Relaxed structures from a DFT study of these cases:
- C on O's site with added H near the interface of amorphous SiO2 on β-Ga2O3(-201)
- C on O's site near the interface of amorphous SiO2 on β-Ga2O3(-201)

They can include metastable forms and reference structures, such as a clean host or a free molecule. Learned potentials proposed many of the starting structures, and made any amorphous part.

A periodic cell (CGa60O155Si33, charge +4), relaxed in r2SCAN:
249
Lattice="10.5862 0 0 0.3246 10.5813 0 0 0 27.0751" pbc="T T T"
Ga 8.023 0.534 0.304
Ga 4.116 6.767 0.27
Ga 10.299 2.855 0.561
Ga 1.779 4.726 0.65
O 9.784 1.089 0.829
O 3.523 5.125 0.902
O 5.818 7.107 0.924
O 8.069 9.345 0.858
O 9.016 6.527 1.038
O 2.064 0.322 1.216
O 1.411 3.037 1.208
Ga 6.396 8.779 1.217
O 10.796 8.86 1.23
O 3.053 7.947 1.345
O 6.97 1.575 1.366
O 4.103 2.334 1.441
O 6.315 4.457 1.445
O 9.115 3.822 1.546
O 5.145 10.045 1.462
O 0.866 5.919 1.69
Ga 0.168 0.047 2.222
Ga 5.326 1.148 2.225
Ga 7.479 3.187 2.193
Ga 4.574 4.035 2.155
Ga 9.066 8.389 2.197
Ga 6.596 6.07 2.345
Ga 3.531 9.555 2.344
Ga 2.482 2.046 2.404
Ga 1.501 7.501 2.379
Ga 9.724 5.417 2.496
O 7.218 7.962 2.952
O 9.544 9.997 3.215
O 0.801 1.455 3.339
O 5.802 2.811 3.341
O 1.743 9.251 3.294
O 3.499 0.686 3.434
O 7.991 5.303 3.45
O 10.081 7.245 3.39
O 3.057 3.588 3.495
O 5.142 5.584 3.487
O 6.33 0.098 3.632
O 8.507 2.276 3.647
O 4.521 8.509 3.677
O 10.715 4.366 3.769
O 2.336 6.495 3.787
Ga 8.042 0.561 4.039
Ga 10.227 2.648 4.129
Ga 1.863 4.769 4.185
Ga 4.063 6.831 4.227
Ga 6.202 9.008 4.179
Ga 5.6 3.035 5.075
Ga 1.603 9.33 5.15
Ga 3.406 0.91 5.248
Ga 9.977 7.23 5.226
Ga 7.77 5.181 5.264
O 7.939 0.624 5.949
O 5.068 1.429 5.899
O 7.226 3.521 5.88
O 9.438 5.614 5.943
O 1.05 7.714 5.862
O 3.224 9.829 5.885
O 10.097 2.757 6.043
O 8.759 8.381 5.996
O 6.035 9.121 6.045
O 0.442 10.514 5.966
O 2.257 2.089 6.1
O 1.694 4.875 6.096
O 6.602 6.345 6.1
O 3.872 6.976 6.108
O 4.59 4.04 6.334
Ga 9.456 9.926 6.906
Ga 6.161 0.248 6.958
Ga 0.715 1.447 6.999
Ga 8.361 2.364 6.95
Ga 10.473 4.501 7.088
Ga 2.076 6.635 7.064
Ga 7.247 7.849 7.093
Ga 4.256 8.795 7.087
Ga 2.762 3.628 7.152
Ga 5.053 5.843 7.153
Ga 5.465 3.071 7.85
O 9.556 1.101 7.973
O 6.766 1.818 7.978
O 7.693 9.621 7.987
O 3.261 5.395 8.11
O 5.474 7.595 8.111
O 1.044 3.294 8.17
O 8.922 3.86 8.175
O 0.533 6.012 8.191
O 2.744 8.148 8.161
O 10.452 8.85 8.212
O 4.928 10.333 8.188
O 1.692 0.467 8.409
O 3.814 2.616 8.467
O 5.999 4.719 8.453
O 8.17 6.743 8.481
Ga 9.907 7.218 8.841
Ga 1.528 9.326 8.848
Ga 3.398 0.91 9.017
Ga 7.725 4.999 8.952
Ga 9.631 1.12 9.777
Ga 7.607 9.969 9.783
Ga 3.088 5.608 9.92
Ga 5.254 7.92 9.919
Ga 0.864 3.516 10.005
O 9.374 10.068 10.291
O 4.756 6.187 10.429
C 7.064 1.288 10.516
O 6.948 8.4 10.497
O 0.44 1.845 10.631
O 8.124 2.005 10.614
O 2.546 3.978 10.63
O 1.986 6.841 10.748
O 1.346 9.481 10.728
O 9.74 7.307 10.757
O 4.193 9.097 10.82
O 3.198 1.203 10.909
O 7.4 4.901 10.906
O 10.258 4.616 11.012
O 6.026 1.703 11.126
Ga 5.675 5.288 11.743
Ga 0.5 6.221 11.694
Ga 7.978 7.317 11.665
Ga 10.257 9.194 11.674
Ga 2.655 8.403 11.751
Ga 1.38 0.743 11.941
Ga 3.326 2.88 12.027
Ga 8.716 4.305 12.132
Ga 4.414 10.543 12.225
O 6.366 6.733 12.595
O 8.655 8.816 12.588
O 10.29 0.236 12.681
O 4.277 4.456 12.693
O 2.756 10.018 12.826
O 0.67 7.893 12.856
Ga 6.167 2.065 13.037
O 1.795 2.356 12.977
O 1.458 5.183 12.991
O 8.849 6.035 13.018
O 3.65 7.294 12.98
O 4.438 1.666 13.12
O 9.576 3.071 13.303
O 5.662 9.543 13.253
O 6.933 3.704 13.441
O 7.446 0.812 13.572
Ga 9.236 1.286 13.661
Ga 0.744 3.634 13.741
Ga 3.106 5.717 13.666
Ga 7.436 9.555 13.695
Ga 5.306 7.774 13.771
Si 8.38 6.676 14.526
Si 0.547 7.952 14.499
O 7.316 7.92 14.605
O 0.837 9.463 14.951
Si 6.988 3.99 15.109
O 1.636 6.903 15.063
O 9.746 7.341 15.082
O 7.8 5.369 15.311
O 0.604 4.295 15.42
O 4.745 7.287 15.409
O 9.335 0.625 15.542
O 5.468 4.065 15.637
O 3.082 5.159 15.607
O 7.654 2.626 15.685
Si 1.438 5.546 15.975
Si 0.554 10.498 16.153
O 1.2 1.181 16.336
O 3.197 2.836 16.429
Si 8.122 1.323 16.535
Si 4.101 4.153 16.5
Si 4.81 8.073 16.8
O 6.926 0.312 16.88
O 3.879 9.425 16.854
O 6.358 8.496 17.111
Si 2.143 2.049 17.379
O 0.928 5.968 17.402
O 0.422 9.608 17.455
O 8.997 1.698 17.8
O 4.332 4.638 18.006
O 4.226 7.186 18.027
Si 6.758 9.763 18.028
O 8.16 4.124 18.188
O 3.094 1.122 18.256
Si 3.808 10.153 18.329
O 1.287 2.995 18.359
O 6.444 6.07 18.738
O 9.119 6.433 18.716
Si 10.738 6.3 18.812
O 5.373 10.122 18.831
Si 4.835 5.955 18.878
Si 8.508 2.741 18.955
Si 0.946 9.263 18.983
O 8.006 9.486 19.005
Si 7.882 5.452 19.104
O 2.535 9.521 19.125
O 0.725 7.707 19.294
O 7.109 2.19 19.546
Si 0.665 3.484 19.804
O 0.555 5.096 19.787
O 9.762 2.854 19.95
O 10.501 10.153 19.86
Si 8.963 9.781 20.304
O 4.308 5.971 20.389
O 7.85 4.956 20.631
Si 6.883 1.569 21.049
O 7.975 0.396 21.131
O 1.531 3.063 21.066
O 5.377 1.017 21.179
O 9.117 8.516 21.292
O 3.264 10.367 21.724
Si 7.273 4.352 22.038
Si 4.387 5.629 22.004
O 7.309 2.733 22.074
Si 4.132 0.835 22.2
O 5.717 4.734 22.193
Si 2.347 3.365 22.438
O 3.029 4.829 22.397
O 3.535 2.296 22.472
O 0.9 8.814 22.515
Si 9.849 8.635 22.75
Si 2.162 9.809 22.839
O 4.536 6.92 22.969
O 8.261 4.928 23.161
O 1.187 0.586 23.403
O 9.275 9.986 23.453
O 4.742 0.319 23.602
O 9.371 7.327 23.571
O 1.36 3.15 23.734
O 3.096 9.188 23.999
Si 8.288 6.23 24.118
O 6.771 6.714 24.248
Si 0.837 1.77 24.413
Si 5.231 7.145 24.449
O 9.837 1.62 24.713
Si 4.418 9.885 24.663
Si 8.965 0.222 24.839
O 5.436 8.691 24.957
O 7.629 0.649 25.615
O 8.731 5.784 25.595
O 4.307 6.465 25.579
O 1.511 1.521 25.898
O 9.934 9.698 25.879
O 3.699 0.084 26.035
O 0.279 7.212 26.285
O 1.822 9.407 26.301
Si 2.213 0.24 26.634
Si 0.398 8.775 26.64
O 0.159 4.605 26.676
Si 9.822 6.027 26.725

A periodic cell (CGa60O155Si33, charge +3, net moment 1 μB), relaxed in r2SCAN:
249
Lattice="10.5862 0 0 0.3246 10.5813 0 0 0 27.0751" pbc="T T T"
Ga 8.015 0.605 0.295
Ga 4.114 6.806 0.269
Ga 10.295 2.906 0.546
Ga 1.795 4.763 0.632
O 9.786 1.137 0.797
O 8.072 9.407 0.824
O 3.532 5.166 0.893
O 5.831 7.172 0.865
O 9.023 6.582 1.008
O 2.062 0.362 1.183
O 1.417 3.068 1.16
Ga 6.393 8.848 1.172
O 10.796 8.907 1.203
O 6.966 1.653 1.345
O 3.046 7.996 1.323
O 4.119 2.397 1.428
O 6.318 4.511 1.423
O 5.146 10.112 1.429
O 9.108 3.881 1.507
O 0.874 5.965 1.655
Ga 0.168 0.099 2.205
Ga 5.332 1.222 2.228
Ga 7.472 3.255 2.202
Ga 4.59 4.09 2.184
Ga 9.061 8.453 2.173
Ga 6.606 6.136 2.296
Ga 3.529 9.614 2.31
Ga 2.49 2.101 2.371
Ga 1.488 7.554 2.362
Ga 9.733 5.465 2.459
O 7.22 8.02 2.908
O 9.541 10.059 3.186
O 0.81 1.509 3.309
O 10.107 7.307 3.341
O 1.734 9.31 3.272
O 3.491 0.733 3.391
O 5.805 2.892 3.381
O 3.031 3.648 3.436
O 8.009 5.37 3.398
O 5.131 5.682 3.405
O 6.347 0.15 3.564
O 8.536 2.324 3.593
O 4.514 8.568 3.628
O 10.716 4.418 3.74
O 2.319 6.558 3.78
Ga 8.039 0.63 4.02
Ga 10.242 2.696 4.113
Ga 6.188 9.08 4.118
Ga 1.868 4.82 4.165
Ga 4.057 6.892 4.192
Ga 1.614 9.402 5.134
Ga 3.415 0.954 5.209
Ga 5.617 3.099 5.168
Ga 7.833 5.227 5.213
Ga 10.019 7.301 5.175
O 5.077 1.439 5.8
O 7.3 3.584 5.805
O 3.242 9.87 5.844
O 7.933 0.714 5.914
O 9.48 5.705 5.913
O 1.059 7.795 5.875
O 8.803 8.498 5.869
O 0.146 0.02 5.958
O 10.114 2.812 6.019
O 6.646 6.411 6.004
O 6.034 9.19 5.978
O 2.304 2.138 6.099
O 4.511 4.24 6.117
O 1.711 4.914 6.063
O 3.892 7.052 6.072
Ga 9.457 10.045 6.821
Ga 8.343 2.47 6.949
Ga 7.255 7.954 6.88
Ga 6.104 0.367 6.964
Ga 0.732 1.553 7.02
Ga 10.543 4.535 7.024
Ga 5.094 5.829 7.041
Ga 2.142 6.669 7.01
Ga 2.927 3.68 7.07
Ga 4.262 8.833 7.068
O 6.76 1.882 7.925
O 7.694 9.671 7.872
O 9.527 1.168 7.966
O 1.084 3.298 8.136
O 8.961 4.047 8.088
O 3.301 5.422 8.073
O 0.63 6.029 8.136
O 5.494 7.621 8.061
O 2.721 8.205 8.127
O 4.912 10.382 8.113
O 6.147 4.842 8.317
O 10.374 8.985 8.296
O 1.704 0.517 8.356
O 8.268 7.059 8.422
O 3.943 2.677 8.451
Ga 5.693 3.119 8.699
Ga 10.094 7.233 8.807
Ga 1.531 9.403 8.833
Ga 3.402 0.969 8.929
Ga 7.839 5.258 8.883
Ga 8.019 9.068 9.509
Ga 9.377 1.15 9.778
Ga 3.039 5.534 9.889
Ga 5.203 7.78 9.883
Ga 0.841 3.413 9.982
O 7.967 2.329 10.143
O 4.722 6.059 10.409
O 9.062 10.177 10.477
O 0.3 1.76 10.594
O 2.535 3.888 10.58
O 6.879 8.193 10.567
O 6.029 3.335 10.68
O 1.958 6.783 10.721
O 9.801 7.338 10.688
O 1.277 9.466 10.704
O 3.148 1.127 10.799
O 7.643 5.373 10.775
O 4.15 8.981 10.761
O 10.275 4.547 10.992
C 7.242 2.713 11.137
Ga 5.633 5.066 11.682
Ga 0.474 6.155 11.687
Ga 7.905 7.039 11.711
Ga 10.197 9.134 11.673
Ga 2.614 8.325 11.753
Ga 1.363 0.666 11.853
Ga 3.398 2.772 11.948
Ga 8.686 4.18 12.069
Ga 4.455 10.395 12.119
O 8.636 8.597 12.562
O 10.309 0.126 12.691
O 4.75 1.529 12.677
O 4.192 4.349 12.719
O 6.292 6.463 12.675
O 0.68 7.833 12.845
O 2.782 9.971 12.758
Ga 6.484 1.997 12.862
O 1.859 2.256 12.913
O 1.419 5.108 12.975
O 3.6 7.216 12.981
O 8.883 5.888 13.064
O 5.656 9.378 13.195
O 9.608 2.939 13.312
O 6.842 3.671 13.606
Ga 3.082 5.609 13.625
Ga 7.429 9.409 13.634
O 7.512 0.646 13.663
Ga 9.29 1.167 13.717
Ga 0.767 3.522 13.693
Ga 5.289 7.62 13.758
Si 0.551 7.872 14.491
Si 8.389 6.563 14.55
O 7.297 7.789 14.585
O 1.619 6.801 15.049
O 0.874 9.376 14.965
O 9.739 7.298 15.077
Si 6.988 3.929 15.215
O 0.652 4.167 15.395
O 7.843 5.296 15.411
O 4.707 7.252 15.421
O 9.381 0.545 15.6
O 3.088 5.088 15.642
O 7.694 2.562 15.762
O 5.514 4.041 15.857
Si 1.437 5.443 15.96
Si 0.593 10.406 16.171
O 1.249 1.08 16.364
O 3.224 2.76 16.483
Si 8.152 1.248 16.572
Si 4.085 4.108 16.577
Si 4.804 8.036 16.799
O 6.943 0.253 16.92
O 3.884 9.396 16.879
O 6.357 8.443 17.114
Si 2.158 1.972 17.411
O 0.882 5.882 17.374
O 0.453 9.514 17.471
O 9.016 1.603 17.858
O 4.231 7.161 18.042
Si 6.763 9.7 18.039
O 4.215 4.606 18.099
O 8.225 4.072 18.202
O 3.087 1.06 18.332
O 1.27 2.922 18.363
Si 3.816 10.092 18.366
O 6.425 5.966 18.712
O 9.101 6.405 18.715
Si 10.719 6.236 18.787
Si 4.814 5.921 18.892
O 5.385 10.055 18.861
Si 8.533 2.684 18.973
Si 0.963 9.181 18.998
O 8.008 9.411 19.02
Si 7.88 5.399 19.093
O 2.551 9.436 19.161
O 0.735 7.624 19.297
O 7.107 2.191 19.553
Si 0.666 3.428 19.803
O 0.526 5.036 19.771
O 10.516 10.082 19.867
O 9.771 2.787 19.992
Si 8.968 9.741 20.3
O 4.33 5.996 20.417
O 7.843 4.932 20.632
Si 6.891 1.554 21.046
O 7.984 0.378 21.104
O 1.567 3.041 21.053
O 5.381 1.012 21.172
O 9.108 8.492 21.311
O 3.263 10.375 21.718
Si 7.274 4.334 22.041
Si 4.398 5.63 22.017
O 7.311 2.713 22.084
Si 4.139 0.834 22.194
O 5.719 4.722 22.212
Si 2.361 3.364 22.43
O 3.038 4.829 22.398
O 3.55 2.294 22.492
O 0.895 8.817 22.526
Si 9.843 8.636 22.761
Si 2.16 9.816 22.833
O 4.543 6.924 22.977
O 8.258 4.927 23.16
O 1.183 0.595 23.386
O 9.259 9.994 23.444
O 4.762 0.304 23.584
O 9.37 7.329 23.586
O 1.355 3.163 23.71
O 3.101 9.195 23.987
Si 8.285 6.229 24.119
O 6.77 6.718 24.254
Si 0.828 1.785 24.388
Si 5.231 7.15 24.459
O 9.826 1.643 24.672
Si 4.421 9.891 24.654
Si 8.955 0.248 24.822
O 5.435 8.697 24.966
O 7.624 0.686 25.598
O 8.731 5.783 25.593
O 4.293 6.477 25.577
O 1.506 1.544 25.867
O 9.94 9.736 25.856
O 3.697 0.114 26.008
O 0.273 7.253 26.25
O 1.824 9.436 26.272
Si 2.21 0.27 26.607
Si 0.397 8.812 26.619
O 0.175 4.648 26.651
Si 9.831 6.061 26.707

A periodic cell (CGa60O155Si33, charge +2), relaxed in r2SCAN:
249
Lattice="10.5862 0 0 0.3246 10.5813 0 0 0 27.0751" pbc="T T T"
Ga 8.008 0.558 0.329
Ga 4.113 6.783 0.298
Ga 10.276 2.871 0.587
Ga 1.782 4.728 0.661
O 9.784 1.094 0.808
O 8.068 9.356 0.84
O 3.528 5.125 0.875
O 5.833 7.128 0.894
O 9.018 6.547 1.024
O 2.061 0.321 1.2
O 1.415 3.02 1.152
Ga 6.396 8.801 1.246
O 10.803 8.867 1.214
O 3.044 7.962 1.348
O 6.952 1.597 1.377
O 4.112 2.344 1.446
O 6.302 4.452 1.446
O 9.082 3.846 1.53
O 5.141 10.063 1.461
O 0.857 5.941 1.665
Ga 0.174 0.046 2.219
Ga 7.457 3.2 2.243
Ga 4.572 4.043 2.2
Ga 9.067 8.394 2.186
Ga 5.318 1.167 2.276
Ga 6.588 6.078 2.323
Ga 2.48 2.055 2.388
Ga 1.494 7.511 2.397
Ga 3.536 9.562 2.363
Ga 9.714 5.429 2.497
O 7.224 7.965 2.937
O 9.55 9.996 3.189
O 0.803 1.464 3.305
O 1.735 9.265 3.3
O 3.495 0.685 3.415
O 5.789 2.827 3.405
O 3.011 3.618 3.425
O 7.981 5.309 3.424
O 5.113 5.629 3.423
O 10.082 7.254 3.38
O 6.355 0.069 3.599
O 8.537 2.251 3.607
O 0.136 4.357 3.721
O 4.536 8.501 3.657
O 2.332 6.505 3.781
Ga 8.055 0.55 4.043
Ga 10.242 2.645 4.132
Ga 1.857 4.782 4.191
Ga 6.208 8.999 4.188
Ga 4.057 6.836 4.252
Ga 3.4 0.884 5.244
Ga 5.594 3.034 5.195
Ga 7.779 5.178 5.25
Ga 9.969 7.259 5.231
Ga 1.589 9.348 5.177
O 5.074 1.363 5.827
O 7.279 3.51 5.812
O 7.958 0.598 5.922
O 9.457 5.617 5.884
O 1.042 7.727 5.863
O 3.242 9.793 5.857
O 2.234 2.082 6.018
O 10.107 2.766 6.017
O 8.755 8.409 5.996
O 6.036 9.089 6.038
O 0.434 10.532 5.997
O 4.462 4.178 6.108
O 1.688 4.884 6.075
O 6.591 6.324 6.078
O 3.862 6.988 6.114
Ga 6.142 0.245 6.93
Ga 8.374 2.379 6.919
Ga 0.711 1.486 7.037
Ga 2.861 3.611 7.033
Ga 9.437 9.97 6.954
Ga 10.5 4.51 7.061
Ga 5.032 5.736 7.105
Ga 2.086 6.628 7.076
Ga 7.22 7.844 7.068
Ga 4.24 8.754 7.121
O 6.848 1.751 7.884
O 9.55 1.168 8.028
O 7.648 9.61 8
O 1.11 3.273 8.095
O 8.925 3.919 8.101
O 3.27 5.38 8.13
O 0.531 6.033 8.122
O 5.447 7.511 8.129
O 2.689 8.159 8.143
O 4.933 10.297 8.147
O 1.729 0.438 8.326
O 3.832 2.538 8.308
O 10.369 8.912 8.286
O 6.025 4.622 8.384
O 8.186 6.78 8.388
Ga 5.595 2.857 8.598
Ga 9.921 7.213 8.804
Ga 1.484 9.357 8.83
Ga 7.724 5.071 8.87
Ga 3.396 0.862 8.964
Ga 7.515 9.831 9.802
Ga 9.345 1.514 9.874
Ga 1.078 3.381 9.938
Ga 3.146 5.536 9.97
Ga 5.26 7.712 9.975
C 5.962 2.007 10.394
O 9.111 10.411 10.42
O 0.531 1.72 10.505
O 4.851 5.963 10.515
O 6.948 8.235 10.505
O 2.727 3.842 10.604
O 6.191 0.777 10.661
O 9.766 7.31 10.688
O 1.262 9.443 10.687
O 3.301 1.134 10.846
O 10.473 4.558 10.819
O 7.625 5.04 10.829
O 1.996 6.748 10.768
O 4.153 8.936 10.771
Ga 8.919 3.578 11.241
O 6.018 2.821 11.4
Ga 10.155 9.239 11.556
Ga 0.417 6.194 11.709
Ga 8.013 7.057 11.658
Ga 2.585 8.329 11.747
Ga 1.345 0.693 11.892
Ga 5.791 5.005 11.876
Ga 3.354 2.799 12.108
Ga 4.428 10.42 12.118
O 8.608 8.765 12.452
O 10.278 0.178 12.678
O 6.383 6.546 12.657
O 2.747 9.984 12.738
O 4.214 4.381 12.82
O 0.69 7.922 12.821
O 1.753 2.314 12.941
O 1.421 5.152 12.955
O 9.013 6.146 13.028
O 3.636 7.265 13.001
O 4.454 1.515 13.09
O 9.523 3.02 13.138
Ga 6.143 2.066 13.214
O 5.645 9.438 13.171
O 7.427 0.784 13.607
Ga 9.222 1.271 13.599
Ga 0.638 3.624 13.637
O 6.744 3.749 13.606
Ga 3.073 5.671 13.615
Ga 7.423 9.51 13.564
Ga 5.339 7.67 13.744
Si 8.456 6.721 14.473
Si 0.562 7.989 14.458
O 7.326 7.929 14.554
O 0.932 9.484 14.944
O 1.601 6.878 15.018
O 9.751 7.489 15.114
Si 7.006 4.085 15.189
O 7.879 5.435 15.327
O 0.595 4.25 15.357
O 4.771 7.296 15.423
O 9.376 0.661 15.526
O 3.057 5.165 15.642
O 7.682 2.682 15.719
O 5.544 4.2 15.885
Si 1.398 5.518 15.915
Si 0.595 10.531 16.112
O 1.248 1.208 16.324
Si 8.162 1.358 16.511
O 3.271 2.848 16.479
Si 4.091 4.224 16.568
Si 4.846 8.111 16.782
O 3.923 9.474 16.834
O 6.961 0.357 16.887
O 6.393 8.529 17.114
O 0.849 5.94 17.339
Si 2.171 2.071 17.377
O 0.442 9.669 17.437
O 9.024 1.713 17.8
O 4.253 7.272 18.046
Si 6.786 9.806 18.013
O 4.197 4.714 18.098
O 8.169 4.146 18.188
O 3.076 1.132 18.296
O 1.296 3.02 18.347
Si 3.83 10.172 18.317
O 6.413 6.058 18.746
Si 10.707 6.317 18.748
O 9.086 6.471 18.709
O 5.398 10.164 18.821
Si 8.521 2.756 18.938
Si 4.8 6.018 18.898
Si 0.97 9.277 18.94
O 8.024 9.526 19.011
Si 7.866 5.472 19.093
O 2.563 9.504 19.104
O 0.722 7.719 19.218
O 7.122 2.214 19.543
O 0.532 5.132 19.749
Si 0.664 3.523 19.776
O 9.767 2.88 19.944
O 10.543 10.156 19.857
Si 8.999 9.811 20.292
O 4.301 6.071 20.421
O 7.854 4.987 20.627
Si 6.916 1.588 21.043
O 8.037 0.441 21.123
O 1.521 3.128 21.054
O 5.424 1.001 21.19
O 9.131 8.548 21.29
O 3.295 10.37 21.708
Si 7.276 4.381 22.028
Si 4.392 5.673 22.012
O 7.308 2.762 22.071
Si 4.148 0.857 22.178
O 5.72 4.769 22.181
O 3.551 2.329 22.38
Si 2.358 3.395 22.414
O 3.042 4.859 22.405
O 0.913 8.826 22.519
Si 9.857 8.661 22.75
Si 2.178 9.828 22.821
O 4.544 6.954 22.983
O 8.265 4.951 23.153
O 1.194 0.618 23.338
O 9.284 10.01 23.453
O 4.718 0.399 23.616
O 9.37 7.349 23.562
O 1.397 3.158 23.723
O 3.109 9.227 23.992
Si 8.296 6.247 24.121
O 6.775 6.716 24.259
Si 0.866 1.774 24.393
Si 5.246 7.184 24.458
O 9.868 1.629 24.701
Si 4.434 9.919 24.657
Si 8.988 0.238 24.85
O 5.485 8.742 24.889
O 7.657 0.674 25.622
O 8.748 5.796 25.588
O 4.306 6.544 25.589
O 1.564 1.496 25.85
O 9.961 9.699 25.858
O 3.729 0.065 26.054
O 0.286 7.218 26.265
O 1.841 9.398 26.283
Si 2.233 0.227 26.632
Si 0.414 8.776 26.634
O 0.158 4.613 26.672
Si 9.836 6.035 26.729
